First-principles data

Within r²SCAN on r²SCAN+rVV10 geometries, a Si atom (in H4Si2; bonded to 2 H and Si, and to N of the surface; one of 2 alike) of reacted Si2H6 (split into H4Si2 (on N) and 2 × H (on Ga)) on bare GaN(10-10) (coverage 1.01 per nm²) (remark: other products may be lower) is found to have a Bader charge on Si in the ground state of 2.02 e, a Bader atomic charge q(Si) in the core-hole final state, hole charge counted of 1.16 e and an adsorbate's uptake of Bader electrons in response to core ionisation (overstates the charge transfer) of 0.53.
B+Lu co-substituted rocksalt AlN (cation-site fractions: 4.17% B, 4.17% Lu) (stress-free, one quasi-random Al44B2Lu2N48 cell) was studied in r²SCAN+rVV10 (remark: not checked against measurements), where its a-axis length equals 4.081 Å.
Within r2SCAN, a Ga atom (bonded to 4 O; 3.27 Å from the defect) at an O vacancy with one H 2.1 Å away (charge -1; as H on metal; the missing O was bonded to 3 Ga; the metals nearest to the vacant site are Ga at 1.5 Å, Ga at 1.7 Å, Ga at 2.5 Å, Ga at 3.5 Å and Zn at 3.5 Å) in amorphous Ga-Zn oxide (Ga:Zn = 5:1) (remark: such values missed their lab check; a learned potential made the glass; metals trap two of the electrons) is found to have a ⁷¹Ga quadrupolar coupling constant C_Q of 23.1 MHz and an electric field gradient asymmetry parameter of 0.27.
tetragonal (P42/nmc) Hf0.25Zr0.75O2 with Ti on 6.25% of the cation sites (stress-free, one quasi-random Zr23Hf7Ti2O64 cell) was studied in r²SCAN+rVV10, where its average Bader charge per Ti atom equals 2.33 e, its average Bader charge per Zr atom equals 2.70 e, its average Bader charge per Hf atom equals 2.74 e and its average Bader charge per O atom equals -1.34 e.
cyclo[CCHCHCH(O)CHCH]* → cyclo[CCCHCH(O)CHCH]* + H* on Ir(100) was studied in harmonic transition-state theory on RPBE//rev-vdW-DF2, where its log10 of the rate constant of the forward reaction in s⁻¹ at 200 °C equals 9.1, its log10 of the rate constant of the forward reaction in s⁻¹ at 300 °C equals 9.9, its log10 of the rate constant of the forward reaction in s⁻¹ at 400 °C equals 10.4 and its log10 of the site-normalized backward rate constant in s⁻¹ at unit coverages, 300 °C equals 7.8.
Within HISS, a tungsten-for-aluminum substitution in w-AlN (net spin 1 μB at charge +2 and 2 μB at charge +1) (remark: this method missed its lab check) is found to have an E(2+/+) - E_VBM of 2.60 eV and an E_CBM - E(2+/+) of 4.02 eV.
a 6-layer stack of WSe2 in AbA BcB CaC BcB CaC AbA stacking (sites lettered from the bottom, anions in capitals) was studied in optB86b-vdW (remark: not checked against measurements; sensitive to the choice of valence shells), where its interplanar spacing across the van der Waals gap between layers 1 and 2 from the bottom equals 3.197 Å, its interplanar spacing across the van der Waals gap between layers 2 and 3 from the bottom equals 3.197 Å, its interplanar spacing across the van der Waals gap between layers 3 and 4 from the bottom equals 3.198 Å, its interplanar spacing across the van der Waals gap between layers 4 and 5 from the bottom equals 3.198 Å and its interplanar spacing across the van der Waals gap between layers 5 and 6 from the bottom equals 3.198 Å.
Within r2SCAN, nickel at the coincidence-site-lattice interface between ruthenium (0001) and titanium (0001) (substituting on the most open Ru site, one solute atom per 1.01 nm², matched at 16:13 surface cells, rotated by 13.9°, Ti strained by 2.2% and 2.2%) (remark: not checked against measurements; an idealized interface, with no sites tried inside the Ti) is found to have an energy change on moving the solute from a substitutional site in bulk Ru to the segregation site of -0.64 eV.
Within dielectric-dependent r²SCAN hybrid on r²SCAN geometries, Zr interstitial at the perfect screw dislocation in Si (Fd-3m) (Burgers vector 1/2⟨110⟩, line along ⟨110⟩, core structure: glide set, reconstructed with a double period, one defect per 15.4 Å of line) (remark: the same calculation in r2SCAN missed its lab check) is found to have a segregation energy from the bulk (charge state +1) to the dislocation core (charge state 0), Fermi level at mid-gap, sign chosen so that positive means attraction of 1.69 eV.
A C atom (in a molecule with no bond to the surface; bonded to 3 C and Ru; one of 2 alike) of intact adsorbed Ru(EtCp)2 on Ru(0001) with 1 ML of H in fcc sites (coverage 0.99 per nm²) was studied in r²SCAN ΔSCF on r²SCAN+rVV10 geometries (remark: not checked against measurements; the hole is probably overscreened in this small cell), where its core-level C 1s binding-energy shift (relative to C bonded to 3 C and Ru in gaseous Ru(EtCp)2, after adding the adsorbate-free surface's work function) equals -0.75 eV and its final-state (screening) part of the C 1s shift (relative to C bonded to 3 C and Ru in gaseous Ru(EtCp)2, after adding the adsorbate-free surface's work function) equals -1.12 eV.
Within PBEsol + harmonic transition-state theory on rescaled r²SCAN geometries and vibrations, fluorine hopping between interstitial positions in Nb2N (P-31m) (in the fastest direction, within the (001) plane) (remark: not checked against measurements; the barrier for three-dimensional diffusion is at rougher settings; one hop wasn't confirmed by a DFT saddle, so a barrier may be higher) is found to have a base-10 logarithm of the diffusivity D (m²/s) at 100 °C of -14.5, a base-10 logarithm of the diffusivity D (m²/s) at 400 °C of -11.0, a base-10 logarithm of the diffusivity D (m²/s) at 800 °C of -9.5, a diffusion activation energy Q (from the slope of the Arrhenius plot at 400 °C) of 0.56 eV and a base-10 logarithm of the Arrhenius prefactor for diffusion in m²/s at 400 °C of -6.8.
Within HSE06 on r²SCAN geometries, an O atom (neighbours Ga at 1.80 Å (which has 3 O), Ga at 1.81 Å (4 O); 3.23 Å from the defect) at an O vacancy holding one H (charge 0; as H on metal; the missing O was bonded to 2 In, 1 Ga and 1 Zn; nearest metals In at 2.0 Å, Zn at 2.2 Å, Ga at 2.4 Å, In at 2.9 Å and Ga at 3.5 Å) in a-InGaZnO (In:Ga:Zn = 2:3:1) (remark: not checked against measurements; a learned potential made the glass; it may ionize in a larger cell; this form is never the stable one in HSE06) is found to have a Fermi contact coupling A_iso of ¹⁷O of -26.1 MHz, a principal ¹⁷O HFCC (smallest in magnitude) of -16.2 MHz, a ¹⁷O hyperfine principal value (intermediate in magnitude) of -16.6 MHz and a largest-magnitude principal component of the oxygen-17 hyperfine interaction of -45.5 MHz.
Within HSE06 on r²SCAN geometries, a Zn atom (bonded to 4 O at 1.94 to 2.02 Å) in amorphous InZnO_x (In/Zn = 1/2) (defect-free, quenched sample 5) (remark: such values missed their lab check; a learned potential made the glass) is found to have a C_Q(⁶⁷Zn) of -14.2 MHz.
a Ge vacancy near the interface of SiO2 on relaxed Si0.25Ge0.75(001) (4.7 Å into the Si0.25Ge0.75 from interface 2, at a site bonded to 3 Ge + 1 Si) was studied in HSE06 (remark: one site in one model; one charge is only metastable; includes a wider rearrangement of the stack; not converged with the cell's size; this method missed its lab check), where its vertical transition level relative to the valence band maximum of Si0.25Ge0.75, q = -3 → -4 equals 1.36 eV, its E(q = -4, geometry of q = -3) − E(q = -4, relaxed geometry) equals 0.18 eV, its vertical transition level relative to the valence band maximum of Si0.25Ge0.75, q = -4 → -3 equals 1.07 eV, its E(q = -3, geometry of q = -4) − E(q = -3, relaxed geometry) equals 0.11 eV and its mass-weighted atomic displacement on charge capture or emission, ΔQ (-3/-4) equals 3.3 amu^½ Å.
One He atom in non-crystalline Sc2O3 (at one cell's bottleneck, in a ring of 3 Sc and 3 O atoms, centred 1.82 Å from the nearest atom of the undisturbed glass, closest contact He to O 2.01 Å) was studied in PBE0-D3(BJ) on r²SCAN+rVV10 geometries (remark: not checked against measurements; a learned potential made the glass), where its gas permeation barrier, taken as the maximum insertion energy along the easiest path through the glass with respect to the free gas equals 1.67 eV and its percolation barrier for diffusion through the glass, measured from the deepest site equals 1.06 eV.
scission of the In-O bond of In(OH)2(H2O)-OZn(OH)(H2O)2 by HCl in aqueous medium, with In(OH)2(H2O)-OZn(OH)(H2O)2 a cluster model of an oxide of In, Ga, Zn or Sn such as IGZO or ITO (3 further explicit waters, etchant at 1 mol/L, its parts already together, an alternative to the lowest path found, a path on which the metal first binds the new group) was studied in ωB97M-V/SMD//B3LYP-D4 (remark: this method missed its lab check; the metal has fewer neighbors than in many solids, so may react far more easily than its film; the metal may hold too few waters; ωB97M-V's barriers on metals are below measured ones; forms with a further bridge, which can be much lower, were left out), where its Gibbs free energy barrier at 25 °C (largest rise from the reactants or any preceding minimum) equals 38.0 kJ/mol.
Within HISS, a (V_N + 2H) defect near the interface of Si3N4 on the polar surfaces of Al0.25Ga0.75N (1.4 Å into the Al0.25Ga0.75N from interface 1, the metal face, (0001), of Al0.25Ga0.75N against Si3N4) (remark: one site in one model; its depth differs with its charge; the same calculation in HSE06 missed its lab check) is found to have a (+1/-1) charge transition level above the VBM of Al0.25Ga0.75N of 4.06 eV.
Si on Hf's site next to Si on Hf's site in HfO2 (Pca21) (charge -1, spin 1/2, about C1 symmetry, nucleus: O with 3 Hf at 2.05 to 2.19 Å, 2.74 Å from the atom with the most spin) was studied in r²SCAN on HSE06 geometries (remark: this charge is never the stable one; the electron may be partly the host's own), where its e²qQ/h for ¹⁷O equals 1.78 MHz and its net spin within the atom's Voronoi cell equals 0.031 electrons.
Within r2SCAN, interfacial Ru replacing Sc in the CSL-matched Al3Sc(111)/AlN(000-1) interface with N-terminated wurtzite AlN (one solute atom per 1.16 nm², matched at 4:13 surface cells, rotated by 13.9°, AlN strained by 3.2% and 3.2%) (remark: this method missed its lab check; an idealized interface, with no sites tried inside the AlN; the fracture surfaces are metastable; the conductor would break within itself first) is found to have a Rice-Wang strengthening energy per solute atom (positive = strengthening, negative = embrittling), solute remaining on the Al3Sc surface of -0.36 eV and a change in ideal work of separation per unit area on solute segregation, solute remaining on the Al3Sc surface of -0.05 J m-2.
the hydrogen–oxygen-vacancy complex in the vicinity of the Ge(001)–HfO2 interface (0.4 Å into the amorphous HfO2 from interface 1, the upper (001) face of Ge against HfO2) was studied in HSE06 (remark: one site in one model; a metastable level; includes a wider rearrangement of the stack; this method missed its lab check), where its Fermi energy relative to the Ge VBM at which charge states +3 and +2 are equally stable equals 0.42 eV.
BAs (F-43m) (in hydrostatic tension) was studied in r2SCAN, where its relative volume change at 12% mean linear strain equals 40.5 %, its relative volume change at 14% mean linear strain equals 48.2 %, its relative volume change at 16% mean linear strain equals 56.1 %, its relative volume change at 18% mean linear strain equals 64.3 % and its relative volume change at 20% mean linear strain equals 72.8 %.
Within HSE06 on r²SCAN geometries, an In atom (neighbours O at 2.10, 2.13, 2.15, 2.17 and 2.21 Å; nearest metal In at 3.20 Å; 4.49 Å from the defect) at an O vacancy with one H 2.9 Å away (charge 0; as H on metal; the missing O was bonded to 3 In; the metals nearest to the vacant site are In at 2.1 Å, In at 2.5 Å, In at 2.6 Å, Ga at 2.7 Å and Ga at 3.1 Å) in amorphous In-Ga-Zn oxide (In:Ga:Zn = 2:1:3) (remark: a learned potential made the glass; the structure isn't a minimum in HSE06; it may ionize in a larger cell; this form is never the stable one in HSE06) is found to have a N_s↑ − N_s↓ in the atom's PAW sphere of 0.005 electrons, an on-site p spin magnetisation within the PAW radius of 0.000 electrons and a d-orbital spin population in the atom's PAW sphere of 0.001 electrons.
the oxygen-vacancy–fluorine complex near the interface of Al2O3-capped GaN(0001) (1.1 Å into the amorphous Al2O3 from interface 2, the N face, (000-1), of GaN against Al2O3) was studied in r2SCAN (remark: one site in one model; the defect moves or rebonds away from this site; not checked against measurements), where its F binding energy E_b (free-atom reference, positive if bound, E_F at GaN midgap) equals 6.75 eV and its energy cost of removing the bound F as a free atom with E_F at the conduction band edge of GaN equals 5.57 eV.
monolayer HfSe2 on a polar monolayer of α-In2Se3-type In2S3 (1×1 on 1×1 cells, the polar layer strained to fit, as the polar layer's dipole switches from away from HfSe2 to toward it) was studied in rev-vdW-DF2 (remark: not checked against measurements; rough, as the gap is nearly or fully closed; sensitive to the choice of valence shells), where its energy change per unit area equals 0.84 meV/Å^2.